First-principles data

compound & system & method & remark & result \\
\hline
amorphous indium gallium zinc oxide with an atomic ratio of In:Ga:Zn = 2:1:2 & O atom (bonded to 2 In, 1 Ga and 1 Zn; 2.82 Å from the defect) at an O vacancy (charge +2; the missing O was bonded to 2 In, 1 Ga and 1 Zn; nearest metals Ga at 1.6 Å, Zn at 2.1 Å, In at 2.6 Å, In at 2.8 Å and Zn at 3.4 Å) & r2SCAN & such values missed their lab check; a learned potential made the glass & oxygen-17 quadrupolar coupling C_Q -2.54 MHz; EFG asymmetry parameter η 0.26 \\
amorphous InGaZnO4 of low density (5.53 g/cm³) & O atom (bonded to 2 In, 1 Ga and 1 Zn; 3.47 Å from the defect) at an O vacancy with one H 2.7 Å away (charge -1; as H on metal; the missing O was bonded to 2 In and 1 Zn; the metals nearest to the vacant site are Zn at 1.7 Å, In at 1.7 Å, In at 2.3 Å, Zn at 3.2 Å and In at 3.3 Å) & LAK on r2SCAN geometries & such values missed their lab check; a learned potential made the glass; metals trap two of the electrons, and in HSE06 such forms are almost never as stable as charge +1 & oxygen-17 quadrupolar coupling C_Q -2.98 MHz \\
amorphous indium gallium zinc oxide with an atomic ratio of In:Ga:Zn = 3:2:1 & O atom (bonded to 2 In and 1 Ga; 2.57 Å from the defect) at interstitial H (charge -1; as H on metal; nearest metals Zn at 1.7 Å, In at 2.0 Å, Ga at 3.0 Å, In at 3.3 Å and Zn at 3.4 Å) & LAK on r2SCAN geometries & such values missed their lab check; a learned potential made the glass; usually not the lowest form at this charge; includes a lasting rearrangement of the glass & oxygen-17 quadrupolar coupling C_Q 5.11 MHz \\
non-crystalline Ga2O3 & O atom (bonded to 3 Ga; 3.17 Å from the defect) at interstitial H (charge +1; as a hydroxyl; nearest metals Ga at 2.4 Å, Ga at 2.4 Å, Ga at 2.8 Å, Ga at 3.0 Å and Ga at 3.3 Å) & HSE06 on r2SCAN geometries & such values missed their lab check; a learned potential made the glass & oxygen-17 quadrupolar coupling C_Q 4.49 MHz \\
amorphous indium gallium zinc oxide with an atomic ratio of In:Ga:Zn = 1:4:1 & O atom (bonded to 2 In, 1 Ga and 1 Zn; 3.75 Å from the defect) at interstitial H (charge -1; as H on metal; nearest metals Ga at 1.6 Å, Zn at 1.8 Å, Ga at 2.8 Å, Ga at 2.9 Å and In at 3.1 Å) & HSE06 on r2SCAN geometries & such values missed their lab check; a learned potential made the glass; usually not the lowest form at this charge; includes a lasting rearrangement of the glass & oxygen-17 quadrupolar coupling C_Q -2.69 MHz \\
non-crystalline Ga-Zn oxide of metal composition Ga:Zn = 1:1 & O atom (bonded to 1 Ga and 2 Zn; 3.07 Å from the defect) at an O vacancy (charge +2; the missing O was bonded to 2 Ga and 1 Zn; nearest metals Zn at 1.6 Å, Ga at 2.2 Å, Ga at 2.6 Å, Zn at 3.2 Å and Ga at 3.3 Å) & HSE06 on r2SCAN geometries & such values missed their lab check; a learned potential made the glass; includes a lasting rearrangement of the glass; the sign means little, as η is near 1 & oxygen-17 quadrupolar coupling C_Q -4.17 MHz \\
amorphous In-Ga-Zn oxide (In:Ga:Zn = 2:3:1) & O atom (bonded to 1 In and 2 Ga; 3.57 Å from the defect) at interstitial H (charge +1; as a hydroxyl; nearest metals Ga at 2.5 Å, In at 2.6 Å, In at 2.8 Å, In at 2.8 Å and In at 3.1 Å) & r2SCAN & such values missed their lab check; a learned potential made the glass & oxygen-17 quadrupolar coupling C_Q 5.99 MHz; EFG asymmetry parameter η 0.19 \\
amorphous In-Ga oxide (In:Ga = 2:1) & O atom (bonded to 3 In and 1 Ga; 3.97 Å from the defect) at an O vacancy holding two H (charge 0; as two H on metals; the missing O was bonded to 2 In and 2 Ga; nearest metals In at 1.9 Å, Ga at 2.1 Å, In at 2.1 Å, Ga at 2.9 Å and Ga at 3.4 Å) & HSE06 on r2SCAN geometries & such values missed their lab check; a learned potential made the glass; includes a lasting rearrangement of the glass; the sign means little, as η is near 1 & oxygen-17 quadrupolar coupling C_Q 1.65 MHz \\
amorphous indium gallium zinc oxide with an atomic ratio of In:Ga:Zn = 2:1:3 & O atom (bonded to 1 In and 3 Zn; 3.05 Å from the defect) at an O vacancy (charge +2; the missing O was bonded to 2 In and 2 Zn; nearest metals Zn at 2.1 Å, In at 2.3 Å, In at 2.3 Å, Zn at 2.4 Å and Zn at 3.5 Å) & HSE06 on r2SCAN geometries & such values missed their lab check; a learned potential made the glass & oxygen-17 quadrupolar coupling C_Q -2.49 MHz \\
amorphous In-Ga-Zn oxide (In:Ga:Zn = 1:3:6) & O atom (bonded to 3 Zn at 1.87 to 1.92 Å), defect-free, quenched sample 7 & r2SCAN & such values missed their lab check; a learned potential made the glass; the sign means little, as η is near 1 & oxygen-17 quadrupolar coupling C_Q -2.09 MHz; EFG asymmetry parameter η 0.95 \\
amorphous indium gallium zinc oxide with an atomic ratio of In:Ga:Zn = 3:1:1 & O atom (bonded to 2 In and 1 Zn; to 3 In and 1 Zn without the defect; 1.45 Å from the defect) at interstitial H (charge +1; as a hydroxyl; nearest metals In at 2.5 Å, Ga at 2.6 Å, Zn at 2.6 Å, In at 2.6 Å and In at 2.7 Å) & HSE06 on r2SCAN geometries & such values missed their lab check; a learned potential made the glass & oxygen-17 quadrupolar coupling C_Q 3.34 MHz \\
non-crystalline In-Zn oxide of metal composition In:Zn = 5:1 & O atom (bonded to 2 In and 2 Zn; 2.91 Å from the defect) at an O vacancy holding two H (charge +2; as one H on metal and a hydroxyl; the missing O was bonded to 3 In; nearest metals In at 2.0 Å, In at 2.1 Å, In at 2.3 Å, Zn at 3.4 Å and In at 3.6 Å) & LAK on r2SCAN geometries & such values missed their lab check; a learned potential made the glass & oxygen-17 quadrupolar coupling C_Q 2.51 MHz \\
amorphous indium gallium zinc oxide with an atomic ratio of In:Ga:Zn = 1:2:1 & O atom (bonded to 2 Ga and 1 Zn; 2.65 Å from the defect) at an O vacancy (charge 0; the missing O was bonded to 2 Ga and 2 Zn; nearest metals Ga at 1.3 Å, Zn at 1.8 Å, Zn at 2.0 Å, Ga at 2.4 Å and Ga at 3.2 Å) & r2SCAN & such values missed their lab check; a learned potential made the glass; includes a lasting rearrangement of the glass & oxygen-17 quadrupolar coupling C_Q 5.69 MHz; EFG asymmetry parameter η 0.51 \\
non-crystalline In-Zn oxide of metal composition In:Zn = 2:1 & O atom (bonded to 3 In and 1 Zn; 2.89 Å from the defect) at an O vacancy holding one H (charge -1; as H on metal; the missing O was bonded to 3 In; nearest metals In at 1.7 Å, In at 2.3 Å, In at 2.5 Å, In at 3.0 Å and In at 3.0 Å) & LAK on r2SCAN geometries & such values missed their lab check; a learned potential made the glass; the structure isn't a minimum in HSE06; it may ionize in a larger cell; metals trap two of the electrons, and in HSE06 such forms are almost never as stable as charge +1 & oxygen-17 quadrupolar coupling C_Q -2.96 MHz \\
non-crystalline Ga-Zn oxide of metal composition Ga:Zn = 1:2 & O atom (bonded to 4 Zn at 1.94 to 2.03 Å), sample 5, generated by quenching, no defect introduced & HSE06 on r2SCAN geometries & such values missed their lab check; a learned potential made the glass & oxygen-17 quadrupolar coupling C_Q 1.35 MHz \\
amorphous indium gallium zinc oxide with an atomic ratio of In:Ga:Zn = 5:1:3 & O atom (bonded to 1 In, 1 Ga and 1 Zn; 2.87 Å from the defect) at an O vacancy holding one H (charge +1; as H on metal; the missing O was bonded to 4 In; nearest metals In at 2.0 Å, In at 2.0 Å, In at 2.3 Å, In at 3.6 Å and In at 3.6 Å) & r2SCAN & such values missed their lab check; a learned potential made the glass & oxygen-17 quadrupolar coupling C_Q -5.03 MHz; EFG asymmetry parameter η 0.86 \\